[VASP (PBEsol with hybrid band edges)] lithium-doped ZnO with a dopant concentration of 10^18.5 cm⁻³, grown at 900 °C with anion share 1 and a hydrogen partial pressure of 10^0 bar (remark: hydrogen from H2 or its compound with the anion, whichever gives it the lower chemical potential): acceptor level above the valence band maximum = 0.400 eV
[DFT (PBEsol)] KBaScGe2O7 in Cc: net magnetic moment μ = 0.00 μB per atom
[r2SCAN meta-GGA] CuZnS2 in R3m, (11-20) surface: γ_surf = 0.56 J m-2
[r2SCAN meta-GGA] terbium palladium antimonide (TbPdSb2) in P4/nmm: volume = 23.5 A^3/atom
[our DFT code (PBEsol)] SiO2: α-quartz with 3 Ge and 1 O added, and 3 Si removed, in charge state −2, structure 1d9fc1: energy relative to the initial configuration = -1.23 eV
[r2SCAN meta-GGA] ThGe2O6 in P-31m: mass density = 7.32 g/cc, energy of cohesion = 6.02 eV atom⁻¹
[r2SCAN+rVV10] KFeC3N3 in Fm-3m: calculated E_gap = 2.99 eV
[Boltzmann equation in PET-MAD, on a structure that the potential relaxed and DFT didn't] Ba2ZnBi2 in Ibam, temperature: 300: off-diagonal fraction κOD/κL at 300 K (phonon Boltzmann transport, MLFF) = 8 %, relative weight of the four-phonon channel in the scattering of phonons that carry heat, from MLIP-based Boltzmann transport at 300 K = 8 %, MLIP-BTE mean free path Λ50 at 50% thermal conductivity accumulation at 300 K = 15.4 nm
[r2SCAN meta-GGA] lithium thorium nitride (Li2ThN2) in P-3m1, (01-11) surface: γ_surf = 0.80 J m-2
[our DFT code (r2SCAN)] Ge with 35% Si, doped with 10^20.12 cm⁻³ Ga and 10^20 cm⁻³ Sn, grown at 550 °C with 10^0 bar of hydrogen (remark: in holes, at the solubility limit): common logarithm of the doping limit per cubic centimetre = 20.47
[r2SCAN meta-GGA] LiMgHfPd in F-43m: maximum atomic magnetic moment μ_max = 0.25 Bohr magnetons, spontaneous magnetization = 0.16 T, spin polarization ratio at the Fermi energy (absolute value) = 38 %
[HSE (33% exact exchange) defect energies in mass action] sodium-doped SnS with a dopant concentration of 10^19.45 cm⁻³, grown at 420 °C and anion share 1: log10 of the free hole concentration p in cm⁻³ = 19.45, log₁₀(compensating charge density/cm⁻³) = 14.76, log10 of the solubility limit in cm⁻³ = 19.52, supersaturation of the dopant = -0.0212 eV